DFT results

Within r2SCAN meta-GGA, an O atom (bonded to 4 In; 2.47 Å from the defect) at an O vacancy holding one H (charge -1; as H on metal; the missing O was bonded to 3 In and 1 Ga; nearest metals In at 1.9 Å, In at 2.0 Å, Ga at 2.1 Å, In at 2.7 Å and Ga at 3.7 Å) in amorphous ternary oxide containing indium and gallium in a mole ratio of 3 to 1 (remark: not checked against measurements; a learned potential made the glass; it may ionize in a larger cell; metals trap two of the electrons, and in HSE06 such forms are almost never as stable as charge +1; without the cell's charged background, about 0.2 eV higher per unit of positive charge; with the core hole its sign may differ) is found to have a ΔE$_B$(O 1s, initial state) with respect to the pristine-film O average of 0.48 eV and an initial-state O 1s core-level binding energy shift relative to the same atom in the defect-free structure of 0.20 eV.
An O atom (bonded to 3 In and 1 Ga; 3.57 Å from the defect) at an O vacancy (charge 0; the missing O was bonded to 3 In and 1 Ga; nearest metals Ga at 1.6 Å, In at 2.1 Å, In at 2.6 Å, In at 2.6 Å and Ga at 3.6 Å) in amorphous ternary oxide containing indium and gallium in a mole ratio of 1 to 1 was studied in r2SCAN meta-GGA (remark: not checked against measurements; a learned potential made the glass; with the core hole its sign may differ), where its ΔE$_B$(O 1s, initial state) with respect to the pristine-film O average equals 0.68 eV and its initial-state O 1s core-level binding energy shift relative to the same atom in the defect-free structure equals 0.04 eV.
Within r2SCAN meta-GGA, an O atom (bonded to 3 In and 1 Zn; 2.47 Å from the defect) at an O vacancy with one H 3.3 Å away (charge -1; as H on metal; the missing O was bonded to 3 In and 1 Zn; the metals nearest to the vacant site are In at 1.8 Å, In at 1.9 Å, In at 2.0 Å, In at 3.4 Å and In at 3.5 Å) in amorphous ternary oxide containing indium and zinc in a mole ratio of 2 to 1 (remark: not checked against measurements; a learned potential made the glass; metals trap two of the electrons, and in HSE06 such forms are almost never as stable as charge +1; without the cell's charged background, about 0.2 eV higher per unit of positive charge; with the core hole its sign may differ) is found to have a ΔE$_B$(O 1s, initial state) with respect to the pristine-film O average of 0.27 eV and an initial-state O 1s core-level binding energy shift relative to the same atom in the defect-free structure of -0.12 eV.
An O atom (bonded to 3 In and 1 Zn; 3.82 Å from the defect) at an O vacancy (charge 0; the missing O was bonded to 3 In and 1 Zn; nearest metals In at 1.7 Å, Zn at 1.8 Å, In at 2.1 Å, In at 2.6 Å and Zn at 3.5 Å) in amorphous In-Ga-Zn oxide (In:Ga:Zn = 2:1:2) was studied in r2SCAN meta-GGA (remark: not checked against measurements; a learned potential made the glass; with the core hole its sign may differ), where its ΔE$_B$(O 1s, initial state) with respect to the pristine-film O average equals 0.52 eV and its initial-state O 1s core-level binding energy shift relative to the same atom in the defect-free structure equals 0.09 eV.
An O atom (bonded to 4 In; 2.54 Å from the defect) at an O vacancy (charge 0; the missing O was bonded to 2 In and 2 Ga; nearest metals Ga at 1.8 Å, In at 1.9 Å, Ga at 2.4 Å, In at 2.6 Å and Ga at 3.4 Å) in amorphous InGaZnO4 of low density (5.53 g/cm³) was studied in r2SCAN meta-GGA (remark: not checked against measurements; a learned potential made the glass; with the core hole its sign may differ), where its ΔE$_B$(O 1s, initial state) with respect to the pristine-film O average equals 0.21 eV and its initial-state O 1s core-level binding energy shift relative to the same atom in the defect-free structure equals 0.15 eV.
An O atom (bonded to 3 Ga; 3.84 Å from the defect) at interstitial H (charge -1; as H on metal; nearest metals Ga at 1.6 Å, In at 1.9 Å, Ga at 2.9 Å, Ga at 3.3 Å and In at 3.6 Å) in amorphous In-Ga oxide (In:Ga = 1:2) was studied in r2SCAN meta-GGA (remark: not checked against measurements; a learned potential made the glass; usually not the lowest form at this charge; without the cell's charged background, about 0.2 eV higher per unit of positive charge; with the core hole its sign may differ), where its ΔE$_B$(O 1s, initial state) with respect to the pristine-film O average equals 0.01 eV and its initial-state O 1s core-level binding energy shift relative to the same atom in the defect-free structure equals -0.03 eV.
Within r2SCAN meta-GGA, an O atom (bonded to 3 Ga; 3.15 Å from the defect) at an O vacancy (charge +2; the missing O was bonded to 1 In and 2 Ga; nearest metals In at 2.3 Å, Ga at 2.5 Å, Ga at 2.9 Å, Ga at 3.1 Å and Ga at 3.3 Å) in amorphous ternary oxide containing indium and gallium in a mole ratio of 1 to 5 (remark: not checked against measurements; a learned potential made the glass; includes a lasting rearrangement of the glass; without the cell's charged background, about 0.2 eV higher per unit of positive charge; with the core hole its sign may differ) is found to have a ΔE$_B$(O 1s, initial state) with respect to the pristine-film O average of 0.32 eV and an initial-state O 1s core-level binding energy shift relative to the same atom in the defect-free structure of -0.20 eV.
Within r2SCAN meta-GGA, an O atom (bonded to 1 Ga and 2 Zn; 2.93 Å from the defect) at an O vacancy (charge 0; the missing O was bonded to 2 In, 1 Ga and 1 Zn; nearest metals Ga at 1.6 Å, In at 1.9 Å, Zn at 2.3 Å, In at 2.7 Å and Ga at 3.0 Å) in a-InGaZnO (In:Ga:Zn = 1:1:2) (remark: not checked against measurements; a learned potential made the glass; includes a lasting rearrangement of the glass; with the core hole its sign may differ) is found to have a ΔE$_B$(O 1s, initial state) with respect to the pristine-film O average of -0.30 eV and an initial-state O 1s core-level binding energy shift relative to the same atom in the defect-free structure of -0.01 eV.
Within r2SCAN meta-GGA, an O atom (bonded to 1 Ga and 3 Zn; to 1 Ga and 2 Zn without the defect; 3.43 Å from the defect) at interstitial H (charge -1; as a hydroxyl; nearest metals Zn at 2.4 Å, Zn at 2.6 Å, Zn at 2.7 Å, Zn at 2.7 Å and Zn at 2.7 Å) in amorphous ternary oxide containing gallium and zinc in a mole ratio of 1 to 5 (remark: not checked against measurements; a learned potential made the glass; metals trap two of the electrons, and in HSE06 such forms are almost never as stable as charge +1; includes a lasting rearrangement of the glass; without the cell's charged background, about 0.2 eV higher per unit of positive charge; with the core hole its sign may differ) is found to have a ΔE$_B$(O 1s, initial state) with respect to the pristine-film O average of -0.16 eV and an initial-state O 1s core-level binding energy shift relative to the same atom in the defect-free structure of 0.01 eV.
Within r2SCAN meta-GGA, an O atom (bonded to 1 In and 1 Ga; to 2 In and 1 Ga without the defect; 2.73 Å from the defect) at an O vacancy holding one H (charge +1; as H on metal; the missing O was bonded to 2 In and 2 Ga; nearest metals Ga at 1.8 Å, Ga at 2.1 Å, In at 2.5 Å, In at 2.6 Å and In at 3.6 Å) in amorphous In-Ga-Zn oxide (In:Ga:Zn = 3:2:1) (remark: not checked against measurements; a learned potential made the glass; without the cell's charged background, about 0.2 eV higher per unit of positive charge; with the core hole its sign may differ) is found to have a ΔE$_B$(O 1s, initial state) with respect to the pristine-film O average of -0.20 eV and an initial-state O 1s core-level binding energy shift relative to the same atom in the defect-free structure of -0.24 eV.
An O atom (neighbours Ga at 1.84 Å (which has 4 O), Ga at 1.91 Å (5 O), In at 2.37 Å (5 O), In at 2.39 Å (6 O); 3.91 Å from the defect) at an O vacancy holding one H (charge -1; as H on metal; the missing O was bonded to 2 In, 1 Ga and 1 Zn; nearest metals In at 1.7 Å, Zn at 2.2 Å, Ga at 2.3 Å, In at 3.1 Å and Ga at 3.4 Å) in amorphous In-Ga-Zn oxide (In:Ga:Zn = 2:3:1) was studied in r2SCAN meta-GGA (remark: not checked against measurements; a learned potential made the glass; it may ionize in a larger cell; metals trap two of the electrons, and in HSE06 such forms are almost never as stable as charge +1; without the cell's charged background, about 0.2 eV higher per unit of positive charge; with the core hole its sign may differ), where its ΔE$_B$(O 1s, initial state) with respect to the pristine-film O average equals 0.35 eV and its initial-state O 1s core-level binding energy shift relative to the same atom in the defect-free structure equals 0.41 eV.
Within r2SCAN meta-GGA, an O atom (bonded to 3 In and 2 Zn; 2.87 Å from the defect) at an O vacancy (charge 0; the missing O was bonded to 1 In, 1 Ga and 2 Zn; nearest metals Ga at 1.4 Å, Zn at 1.6 Å, Zn at 1.7 Å, In at 2.7 Å and Zn at 3.3 Å) in amorphous In-Ga-Zn oxide (In:Ga:Zn = 5:1:6) (remark: not checked against measurements; a learned potential made the glass; with the core hole its sign may differ) is found to have a ΔE$_B$(O 1s, initial state) with respect to the pristine-film O average of -0.12 eV and an initial-state O 1s core-level binding energy shift relative to the same atom in the defect-free structure of 0.15 eV.
An O atom (bonded to 1 In, 1 Ga and 2 Zn; 2.24 Å from the defect) at interstitial H (charge -1; as H on metal; nearest metals Zn at 1.6 Å, In at 1.9 Å, Zn at 2.4 Å, Zn at 2.5 Å and Ga at 2.9 Å) in amorphous In-Ga-Zn oxide (In:Ga:Zn = 2:1:3) was studied in r2SCAN meta-GGA (remark: not checked against measurements; a learned potential made the glass; usually not the lowest form at this charge; without the cell's charged background, about 0.2 eV higher per unit of positive charge; with the core hole its sign may differ), where its ΔE$_B$(O 1s, initial state) with respect to the pristine-film O average equals 0.16 eV and its initial-state O 1s core-level binding energy shift relative to the same atom in the defect-free structure equals 0.08 eV.
Within r2SCAN meta-GGA, an O atom (bonded to 3 In and 1 Zn; 3.36 Å from the defect) at an O vacancy (charge 0; the missing O was bonded to 3 In; nearest metals In at 2.0 Å, In at 2.3 Å, In at 2.6 Å, Zn at 3.2 Å and Zn at 3.3 Å) in amorphous ternary oxide containing indium and zinc in a mole ratio of 1 to 1 (remark: not checked against measurements; a learned potential made the glass; it may ionize in a larger cell; with the core hole its sign may differ) is found to have a ΔE$_B$(O 1s, initial state) with respect to the pristine-film O average of 0.15 eV and an initial-state O 1s core-level binding energy shift relative to the same atom in the defect-free structure of 0.05 eV.
Within r2SCAN meta-GGA, an O atom (bonded to 2 In and 2 Zn; 3.31 Å from the defect) at an O vacancy (charge +2; the missing O was bonded to 2 In and 2 Zn; nearest metals Zn at 2.2 Å, Zn at 2.2 Å, Ga at 2.7 Å, In at 2.8 Å and In at 2.9 Å) in a-InGaZnO (In:Ga:Zn = 1:1:4) (remark: not checked against measurements; a learned potential made the glass; without the cell's charged background, about 0.2 eV higher per unit of positive charge; with the core hole its sign may differ) is found to have a ΔE$_B$(O 1s, initial state) with respect to the pristine-film O average of -0.17 eV and an initial-state O 1s core-level binding energy shift relative to the same atom in the defect-free structure of -0.17 eV.
An O atom (bonded to 2 Ga and 1 Zn; 2.89 Å from the defect) at an O vacancy holding two H (charge +2; as one H on metal and a hydroxyl; the missing O was bonded to 2 Ga and 1 Zn; nearest metals Zn at 1.7 Å, Ga at 1.8 Å, Ga at 3.0 Å, Ga at 3.1 Å and Ga at 3.6 Å) in amorphous ternary oxide containing gallium and zinc in a mole ratio of 1 to 1 was studied in r2SCAN meta-GGA (remark: not checked against measurements; a learned potential made the glass; includes a lasting rearrangement of the glass; without the cell's charged background, about 0.2 eV higher per unit of positive charge; with the core hole its sign may differ), where its ΔE$_B$(O 1s, initial state) with respect to the pristine-film O average equals 0.26 eV and its initial-state O 1s core-level binding energy shift relative to the same atom in the defect-free structure equals 0.15 eV.